First-principles data

Compound & Space group & Functional & Result \\
\hline
Fr2Co3S4 & Ibam & r2SCAN+rVV10 & minimum Co–S interatomic distance 2.29 angstrom; minimum Fr–S interatomic distance 3.58 angstrom \\
HfAuZn3 & Pnma & r2SCAN & minimum Au–Zn interatomic distance 2.59 angstrom; Zn–Zn nearest-neighbor distance 2.64 angstrom; minimum Hf–Zn interatomic distance 2.86 angstrom \\
CoNbTe2 & P21/c & r2SCAN+rVV10 & Co–Co nearest-neighbor distance 2.50 angstrom; minimum Co–Te interatomic distance 2.54 angstrom; minimum Co–Nb interatomic distance 2.64 angstrom \\
RaCo2CmO5 & P4/mmm & r2SCAN+U & minimum Co–O interatomic distance 1.99 angstrom; shortest Cm–O bond length 2.45 angstrom; minimum Ra–O interatomic distance 2.79 angstrom \\
Ba2NiIr & R3m & r2SCAN+rVV10 & minimum Ni–Ir interatomic distance 2.45 angstrom; minimum Ba–Ni interatomic distance 3.19 angstrom; minimum Ba–Ir interatomic distance 3.20 angstrom \\
LaNiSb2 & I4/mmm & r2SCAN & minimum Ni–Sb interatomic distance 2.54 angstrom; Sb–Sb nearest-neighbor distance 3.13 angstrom; minimum La–Ni interatomic distance 3.30 angstrom \\
Lu5Ni19B6 & P6/mmm & r2SCAN & minimum Ni–B interatomic distance 2.02 angstrom; Ni–Ni nearest-neighbor distance 2.44 angstrom; minimum Lu–Ni interatomic distance 2.80 angstrom; minimum Lu–B interatomic distance 2.82 angstrom \\
La6Bi2Sb3Se & C2/m & r2SCAN+rVV10 & minimum La–Se interatomic distance 3.19 angstrom; minimum La–Sb interatomic distance 3.22 angstrom; minimum La–Bi interatomic distance 3.25 angstrom \\
FrCoF4 & P-1 & r2SCAN+U & minimum Co–F interatomic distance 1.79 angstrom; minimum Fr–F interatomic distance 3.12 angstrom \\
C8H20Br2CoN4O4 & P21/c & r2SCAN+rVV10 & minimum H–O interatomic distance 0.98 angstrom; minimum H–C interatomic distance 1.08 angstrom; minimum N–C interatomic distance 1.28 angstrom; minimum N–Co interatomic distance 2.12 angstrom; minimum H–Br interatomic distance 2.18 angstrom \\
Ta4Zn3 & P6/mmm & r2SCAN & Ta–Ta nearest-neighbor distance 2.44 angstrom; Zn–Zn nearest-neighbor distance 2.51 angstrom \\
HfCo2Ir & P4/mmm & r2SCAN & Co–Co nearest-neighbor distance 2.65 angstrom; minimum Hf–Ir interatomic distance 2.65 angstrom \\
Ac3Ga2CrO9 & P-3m1 & r2SCAN+U & minimum Ga–O interatomic distance 1.97 angstrom; minimum Cr–O interatomic distance 1.98 angstrom; minimum Ac–O interatomic distance 2.78 angstrom \\
V4GeC2S & P-6m2 & r2SCAN & minimum V–C interatomic distance 2.03 angstrom; minimum V–S interatomic distance 2.41 angstrom; minimum V–Ge interatomic distance 2.63 angstrom \\
LiMnP2S6 & C2/c & r2SCAN+rVV10 & minimum P–S interatomic distance 1.99 angstrom; minimum Mn–S interatomic distance 2.39 angstrom; minimum Li–S interatomic distance 2.61 angstrom \\
K8As2O & P-1 & r2SCAN+rVV10 & minimum K–O interatomic distance 2.55 angstrom; minimum K–As interatomic distance 3.32 angstrom \\
Na2In3Ge & Cm & r2SCAN & minimum In–Ge interatomic distance 2.69 angstrom; minimum Na–Ge interatomic distance 3.24 angstrom; minimum Na–In interatomic distance 3.25 angstrom \\
PdAgSn4 & P4/mmm & r2SCAN & minimum Pd–Sn interatomic distance 2.82 angstrom; minimum Ag–Sn interatomic distance 2.90 angstrom \\
La4Pd2Au5 & P2/m & r2SCAN & Pd–Pd nearest-neighbor distance 2.67 angstrom; minimum Pd–Au interatomic distance 2.73 angstrom; Au–Au nearest-neighbor distance 2.87 angstrom; minimum La–Pd interatomic distance 3.02 angstrom \\
Ta3FeAl2C & Fd-3m & r2SCAN & minimum Ta–C interatomic distance 2.19 angstrom; minimum Fe–Al interatomic distance 2.50 angstrom \\
Mn2Co2IrPdAl2 & P-4m2 & r2SCAN & minimum Co–Al interatomic distance 2.55 angstrom; minimum Mn–Co interatomic distance 2.55 angstrom; minimum Mn–Ir interatomic distance 2.55 angstrom; minimum Pd–Al interatomic distance 2.57 angstrom \\
Cs3Pb2I5Cl2 & I4/mmm & r2SCAN+rVV10 & minimum Pb–Cl interatomic distance 2.75 angstrom; minimum Pb–I interatomic distance 3.15 angstrom; minimum Cs–Cl interatomic distance 3.32 angstrom; minimum Cs–I interatomic distance 3.97 angstrom \\
Tm2CBrCl & P3m1 & r2SCAN+rVV10 & minimum Tm–C interatomic distance 2.47 angstrom; minimum Tm–Cl interatomic distance 2.71 angstrom; minimum Tm–Br interatomic distance 2.84 angstrom \\
CsMnGa2(PO4)3·2H2O & C2/c & r2SCAN+U & minimum H–O interatomic distance 0.98 angstrom; minimum P–O interatomic distance 1.51 angstrom; minimum Ga–O interatomic distance 1.86 angstrom; minimum Mn–O interatomic distance 2.08 angstrom; minimum Cs–O interatomic distance 3.09 angstrom \\
Y3CuSe2 & C2/m & r2SCAN & minimum Y–Cu interatomic distance 2.82 angstrom; minimum Y–Se interatomic distance 2.88 angstrom \\
RbK2Te3 & Cmcm & r2SCAN+rVV10 & Te–Te nearest-neighbor distance 3.05 angstrom; minimum K–Te interatomic distance 3.41 angstrom; minimum Rb–Te interatomic distance 3.59 angstrom \\
Pd4Bi3 & I4/mmm & r2SCAN & minimum Pd–Bi interatomic distance 2.86 angstrom \\
V6Ni16Si7 & Fm-3m & r2SCAN & minimum Ni–Si interatomic distance 2.23 angstrom; minimum V–Ni interatomic distance 2.63 angstrom \\
LaScMg4 & F-43m & r2SCAN & Mg–Mg nearest-neighbor distance 3.00 angstrom; minimum Sc–Mg interatomic distance 3.53 angstrom; minimum La–Mg interatomic distance 3.54 angstrom \\
C15H15NO8 & P-1 & r2SCAN+rVV10 & minimum H–O interatomic distance 0.98 angstrom; minimum C–H interatomic distance 1.08 angstrom; minimum C–O interatomic distance 1.21 angstrom; minimum O–N interatomic distance 1.23 angstrom; C–C nearest-neighbor distance 1.34 angstrom \\
G-phase Mg6Ni16Ge7 & - & r2SCAN & minimum Ni–Ge interatomic distance 2.33 angstrom; minimum Mg–Ni interatomic distance 2.77 angstrom \\
C4H6O6 & P21 & r2SCAN+rVV10 & minimum H–O interatomic distance 0.98 angstrom; minimum C–H interatomic distance 1.09 angstrom; minimum C–O interatomic distance 1.22 angstrom \\